Ca16Sn15WO48 (R3)
functional: B3LYP
computed VBM–CBM gap: 1.35 eV